Simulation summary

compound & space group & system & method & result \\
\hline
ordered Ta0.5Nb0.5Te0.5Se3.5 & P1, triclinic & - & DFT (r2SCAN) & DOS near EF (about ±0.4 eV) 0.262 states/eV per atom; mixing enthalpy with respect to P422 TaNbTe8 and P422 TaNbSe8 2.390 meV per atom \\
Ga3Te4 & I4_1/amd, tetragonal & - & DFT (LDA) & DOS near EF (about ±0.4 eV) 0.296 states/eV per atom \\
hP12-WB2 & P63/mmc & Cl substituting for B (site 2 of 3), 1 in 32 & DFT-PBE & DOS near EF (about ±0.4 eV) 0.287 states/eV per atom \\
CsO2 & I4/mmm, tetragonal & neutral cesium vacancy (V_Cs), (001)-oriented, in-plane biaxial strain of -2%, supercell size 24 atoms & DFT-PBEsol & DOS near EF (about ±0.4 eV) 1.458 states/eV per atom \\